{"compound": "aqueous conversion of [Sn(SO4)2]²⁻ (distorted pyramidal, with the ion at the apex, singlet, ligand bound by 4 sulfuryl O) to [Sn(SO4)2(H2O)]²⁻ (seesaw, singlet, ligand bound by 3 sulfuryl O)", "system": "balanced by liquid water; ligand, in any protonation state: sulfate", "method": "PBE0-D3(BJ)/SMD//B3LYP-D4 with no outer waters", "remark": "not checked against measurements", "standard ΔG at 25 °C [kJ/mol]": 1.0}
{"compound": "the aqueous conversion of [Ce(C3H2O4)(OH)(H2O)4]⁺ (distorted pentagonal bipyramidal, singlet, ligand bound by 2 carboxyl O) to [CeO(C3H3O4)(H2O)5]⁺ (pentagonal bipyramidal, singlet, ligand bound by 1 carboxyl O, protonated at carboxyl O)", "system": "balanced by liquid water; ligand, in any protonation state: malonate", "method": "r²SCAN-D4/SMD//B3LYP-D4 with no outer waters", "remark": "not checked against measurements", "standard ΔG at 25 °C [kJ/mol]": 30.8}